Calculated properties

Task: estimate the HSE06 result for Ba2F6Ni (#164).
Answer: magnetic moment per atom 0.22 μB per atom

Task: estimate the HISS result for the (11-20) surface of CsF6FeGa (#149) (8.1 Å thick film).
Answer: magnetic moment per atom 0.44 μB per atom

Task: estimate the r²SCAN result for WHfTiS6 (P312).
Answer: magnetic moment per atom 0.19 μB per atom

Q: What does PBEsol give for the (1 0 0) surface of Fe3Pd2Rh (#65) (7.5 Å thick film)?
A: The magnetic moment per atom is 1.80 μB per atom.

Q: What does HSE06 give for CaMnOS (#36) (remark: not the ground state)?
A: The magnetic moment per atom is 1.25 μB per atom.

Task: estimate the LDA result for a (001) film of NiCuTe (about 12 Å thick (on the ordered crystal's own axes), with Fe for the outermost Cu).
Answer: magnetic moment per atom 0.58 μB per atom

Task: estimate the PBEsol result for the (0 1 0) surface of B4Fe3 (#71) (4.4 Å thick film).
Answer: magnetic moment per atom 0.63 μB per atom

Q: What does PBEsol give for the (1 1 0) surface of Co2Mo2W (#107) (10.9 Å thick film) (remark: doubtful)?
A: The magnetic moment per atom is 0.02 μB per atom.

Q: What does TASK give for the (0 0 1) surface of Gd2Te3 (#62) (11.6 Å thick film)?
A: The magnetic moment per atom is 2.80 μB per atom.

Q: What does vdW-DF-C09 give for F6KMnRb (#216)?
A: The magnetic moment per atom is 0.33 μB per atom.

Task: estimate the PBEsol result for the (1 0 0) surface of MnTiW2 (#129) (4.3 Å thick film).
Answer: magnetic moment per atom 0.21 μB per atom

Task: estimate the PBEsol result for the (0 1 0) surface of Co4NiPt3 (#71) (9.3 Å thick film).
Answer: magnetic moment per atom 1.15 μB per atom

Task: estimate the r²SCAN result for the (11-20) surface of Co2NiCu3 (P3m1) (7.4 Å film).
Answer: magnetic moment per atom 0.73 μB per atom

Task: estimate the r²SCAN result for the (10-10) surface of MgN2V (#166) (5.0 Å thick film).
Answer: magnetic moment per atom 0.16 μB per atom

Task: estimate the HSE12s result for the (1 1 0) surface of CoCuNi2 (#123) (5.2 Å thick film) (remark: doubtful: the cells may be in different spin or electronic states, so their differences needn't come from the stated change).
Answer: magnetic moment per atom 1.01 μB per atom

When F2Fe (amorphous) is measured, the saturation moment per atom is 1.3 μB (film, approximate; saturated at high field, below 21 K, magnetization).
Q: What does HSE06 give for F2Fe (#12) (remark: not the ground state)?
A: The magnetic moment per atom is 1.33 μB per atom.

Task: estimate the r2SCAN+rVV10 result for Ba2N2Ni (#139).
Answer: magnetic moment per atom 0.40 μB per atom

Q: What does PBEsol give for the (0 0 1) surface of O3SiV (#15) (5.0 Å thick film) (remark: not the ground state)?
A: The magnetic moment per atom is 0.40 μB per atom.

Task: estimate the optPBE-vdW result for Mn2Ni3Pd (#10).
Answer: magnetic moment per atom 1.47 μB per atom

Task: estimate the LDA result for a two-dimensional (2D) nanosheet of MnO8Pt3 (#166) (number of layers: 2) (remark: not the ground state).
Answer: magnetic moment per atom 0.25 μB per atom

Q: What does r²SCAN give for Co2Ni3 (C2/m)?
A: The magnetic moment per atom is 1.18 μB per atom.

Q: What does r²SCAN give for the (1 0 1) surface of Al2Co3Mn (#123) (5.4 Å thick film)?
A: The magnetic moment per atom is 1.26 μB per atom.

Q: What does r²SCAN give for the (1 1 0) surface of CrMnSiV (#216) (8.0 Å thick film) (remark: doubtful)?
A: The magnetic moment per atom is 0.80 μB per atom.

Q: What does LDA give for the (1 0 1) surface of Cl2Co2O4Sr3 (#139) (3.8 Å thick film)?
A: The magnetic moment per atom is 0.54 μB per atom.